Simulation summary

1. MoBe8Sn4Si3P16 (space group I-4, #82): r2SCAN formation enthalpy -0.30 eV per atom
2. 12R-lead(II) iodide (space group R-3m, #166): r²SCAN+rVV10 formation enthalpy -0.73 eV per atom; vs experiment: PbI2 (P-3m1): formation enthalpy -41.77 kcal/mol, or -0.6038 eV/atom (298 K)
3. Hf3In4 (space group P4/mbm, #127): PBEsol formation enthalpy -0.09 eV per atom
4. rhodium metal, nonmagnetic calculation: r2SCAN formation enthalpy 0.00 eV per atom
5. ordered Cd0.8Zn0.2Se (space group I-4, #82): HSE06 formation enthalpy -0.78 eV per atom
6. BaSrZrSnO6 (space group F-43m): r²SCAN+rVV10 formation enthalpy -3.11 eV per atom
7. Hf8Ge(CN2)15N2 (space group P1, #1): r²SCANh formation enthalpy -0.58 eV per atom
8. LaMg5Ga2 (space group Amm2): r²SCAN+rVV10 formation enthalpy -0.19 eV per atom
9. AlTa2O6 (space group Cmmm, #65): r2SCAN formation enthalpy -3.06 eV per atom
10. scandium(III) selenide (space group Fddd, #70): HSE06 formation enthalpy -1.94 eV per atom
11. PdBe2 (space group Fd-3m): r2SCAN formation enthalpy -0.40 eV per atom
12. NiIrGe2 (space group P21/m, #11): r2SCAN formation enthalpy -0.32 eV per atom